DFT results

B1 Pt2, (010) thin film, film thickness ~8 Å | DFT-LDA (remark: doubtful) | density of states within about 0.2 eV of the Fermi energy 0.325 states/eV per atom